Within r2SCAN+rVV10, Rb<sub>2</sub>LiHgCl<sub>5</sub> (Cmc2<sub>1</sub>) is found to have a mean Bader charge (Rb) of 0.86 e, a mean Bader charge (Li) of 0.90 e, a mean Bader charge (Hg) of 0.93 e and a mean Bader charge (Cl) of -0.71 e.

Rh<sub>5</sub>CuIn<sub>6</sub> (P2/m) was studied in DFT (r2SCAN), where its mean Bader charge (Rh) equals -0.72 e, its mean Bader charge (Cu) equals -0.11 e and its mean Bader charge (In) equals 0.62 e.

Within DFT (r2SCAN), Ta<sub>3</sub>MoCo<sub>2</sub> (Fmm2) is found to have a mean Bader charge (Ta) of 0.77 e, a mean Bader charge (Mo) of 0.02 e and a mean Bader charge (Co) of -1.17 e.

RbBa<sub>2</sub>P<sub>5</sub>O<sub>15</sub> (Pc) was studied in DFT (r2SCAN), where its mean Bader charge (Rb) equals 0.91 e, its mean Bader charge (Ba) equals 1.73 e, its mean Bader charge (P) equals 3.86 e and its mean Bader charge (O) equals -1.58 e.

Within r2SCAN+rVV10, C<sub>9</sub>H<sub>16</sub>CuN<sub>2</sub>O<sub>7</sub> (P-1) is found to have a mean Bader charge (N) of -1.23 e, a mean Bader charge (H) of 0.34 e, a mean Bader charge (Cu) of 1.19 e, a mean Bader charge (C) of 0.52 e and a mean Bader charge (O) of -1.26 e.

Within DFT (r2SCAN), Ag<sub>2</sub>AuSb (P4/mmm) is found to have a mean Bader charge (Ag) of 0.11 e, a mean Bader charge (Au) of -0.44 e and a mean Bader charge (Sb) of 0.21 e.

Within DFT (r2SCAN), SrMgAl (C2/m) is found to have a mean Bader charge (Sr) of 1.27 e, a mean Bader charge (Mg) of 0.70 e and a mean Bader charge (Al) of -1.97 e.

Ti<sub>4</sub>WCo<sub>3</sub> (P4/mmm) was studied in DFT (r2SCAN), where its mean Bader charge (Ti) equals 1.28 e, its mean Bader charge (W) equals -1.28 e and its mean Bader charge (Co) equals -1.27 e.